We ran GGA-PBEsol on the (11-20) facet of InAl<sub>2</sub>As<sub>3</sub> [P3m1, No. 156] (8.2 Å thin film) and found that its ionization potential is 5.2 eV.
When a sheet of In<sub>2</sub>SeS [P3m1, No. 156] (1-layer slab) is calculated with PBE+D4 (remark: doubtful), the ionization potential is 6.3 eV.